* In₄Ga₃N₆Sb (R3m): PBEsol electronic DOS in a window of about ±0.4 eV centered on the Fermi energy 0.116 states/eV per atom
* PdNi₂ (P-3m1): PBEsol avg. Fermi velocity v_F 2.548 10⁵ m/s, degree of spin polarisation around E_F -77.37 %, highest spin magnetic moment among all atomic sites 0.736 μB, element-resolved orbital moment for the most magnetic element 0.064 μB
* PdHgIn₄ (P4/mmm): PBEsol enthalpy of formation -0.21 eV per atom
* BaReF₆ (R-3m): PBEsol bulk modulus 55 GPa
* B₆PN₃Sb₂ (P3m1): r2SCAN D_calc 5.001 g/cc, mean NN distance 1.820 Å, unit-cell parameter a 2.882 Å, length of lattice vector c 17.61 Å, average of the 4 shortest interatomic distances from the N site 1.686 Å
* C₆N₆O₃ (P2₁): PBEsol+D3 average electron effective mass 2.77 m₀
* TiZnGa₂ (P4/mmm): HSE06 bulk modulus 114 GPa
* BNT (P4mm): MACE-MPA-0 (machine-learned potential) ΔE (vs. C2/c phase) -0.560 meV per atom
* NbW₃Ni₄Ge₄ (Pm), (001) in-plane biaxial strain of +1.5%, no out-of-plane cell relaxation: r2SCAN mean NN distance 2.440 Å, d_min(Ni–first shell) 2.311 Å, longest Ni–neighbour distance in the first coordination sphere 2.407 Å
* PtNi (Pmmn), uniaxial [001] strain of +2%, laterally clamped: PBEsol E_strain 5.744 meV per atom, uniaxial stress σ (positive in tension) 6.783 GPa
* InGaAs₂ (Cmmm): r2SCAN mean atomic volume 21.1 Å³ per atom
* Ta₄Mn (I4/m), keeping the Ta₄Mo lattice: optB86b-vdW calculated VBM–CBM gap 0.00 eV
* Ca₂Cu₃AlSn₄ (P-4m2), keeping the Ca₂Cu₃AlGe₄ lattice: r2SCAN mean NN distance 2.570 Å, first-shell ⟨d⟩ at the Sn site 2.511 Å
* MnPt₉Au₂ (P4/mmm): PET-OMat-S (machine-learned potential) mean atomic volume 15.8 Å³ per atom
* YSc₂AlC (P4/mmm): MACE-MPA-0 (machine-learned potential) enthalpy of formation -0.54 eV per atom
* gadolinium dicarbide (C2/m): HSE06 magnetic moment per atom 2.33 Bohr magnetons per atom
* dinickel orthosilicate spinel: HSEsol calculated VBM–CBM gap 4.41 eV
* Ti₂NbB₄ (Immm): PBEsol enthalpy of formation -0.95 eV per atom
* Rh₈Co (I4/mmm): TM (remark: doubtful: it includes the strain energy of another functional's geometry) enthalpy of formation 0.05 eV per atom
* CdBe₂HgS₄ (I-42m): PBEsol harmonic mean of the directional hole effective masses 0.369 m₀
* CdHgV₂O₆ (P1), P1-ordered, unlike-pair fraction 50%: AM05 (remark: doubtful: it includes the strain energy of another functional's geometry) configurational energy relative to the ordered P1 structure containing 100% unlike pairs 21.29 meV per atom
* AgAl₃As₂Se₂ (P-4m2): PET-OMat-S (machine-learned potential) bulk modulus 57 GPa
* NbMo₂Ru₃ (P-6m2): SCAN calculated VBM–CBM gap 0.00 eV
* Ba2Ga2O5 (Imma): r2SCAN mean atomic volume 14.5 Å³ per atom